First-principles data

r²SCAN gives Lu substituting for La in delafossite LaCuO2 (space group R-3m) (1 in 8) a substitution energy of 0.1 eV. PET-OMat-S (machine-learned potential) gives Se replacing Te (Se$_\text{Te}$) (site 1 of 5) in monoclinic Cd$_{2}$Mg$_{2}$Te$_{5}$Zn (space group Cm) (1 in every 15 substituted) a substitution energy of -0.6 eV. PBEsol predicts that Zn substituting for Pd in Rh2Pd (space group P-3m1) (1 in 9) has a substitution energy of -1.1 eV. vdW-DF2 gives Ga replacing Zn (Ga$_\text{Zn}$) in monoclinic CsRb$_{3}$Sn$_{2}$Zn$_{2}$ (space group Pm) (1 in every 8 substituted) (remark: doubtful: it includes the strain energy of another functional's geometry) a substitution energy of 0.5 eV. LDA gives Pb replacing Ga (Pb$_\text{Ga}$) (site 2 of 2) in monoclinic Al$_{4}$BGa$_{3}$N$_{8}$ (space group Cm) (1 in every 12 substituted) (remark: doubtful: it includes the strain energy of another functional's geometry) a substitution energy of 5.1 eV. HSE06 gives Sc replacing Sn (Sc$_\text{Sn}$) in tetragonal Bi$_{2}$SnZn (space group I$\bar{4}$2d) (1 in every 8 substituted) (remark: doubtful: it includes the strain energy of another functional's geometry) a substitution energy of -0.2 eV. LDA gives an Os-on-Ir substitution (Os$_{Ir}$) in orthorhombic Nb$_{2}$Ir$_{2}$GaBi (space group Fdd2) (1 in 8) (remark: doubtful: it includes the strain energy of another functional's geometry) a substitution energy of 1.5 eV. r²SCAN predicts that Cu replacing Sn (Cu$_\text{Sn}$) in hexagonal SnTi$_{2}$ (space group P6$_{3}$/mmc) (1 in every 12 substituted) (remark: doubtful) has a substitution energy of 1.2 eV. PBEsol gives Lu replacing Zr (Lu$_\text{Zr}$) (site 1 of 4) in trigonal Te$_{6}$Zr$_{5}$ (space group P$\bar{3}$m1) (1 in every 15 substituted) a substitution energy of -0.2 eV. r²SCAN predicts that Pb replacing Sn (Pb$_\text{Sn}$) in tetragonal BiPd$_{9}$Sn$_{2}$ (space group P4/mmm) (1 in every 4 substituted) has a substitution energy of 0.7 eV. r²SCAN predicts that Ag replacing Zn (Ag$_\text{Zn}$) (6-fold site) in cubic Hf$_{3}$NZn$_{3}$ (space group Fd$\bar{3}$m) (1 in every 12 substituted) has a substitution energy of 0.4 eV. r2SCAN+D3(BJ) predicts that Cd substituting for Ga (site 2 of 2) in Ga2AlB2As5 (space group R3m) (1 in 6) (remark: doubtful: it includes the strain energy of another functional's geometry) has a substitution energy of 1.5 eV.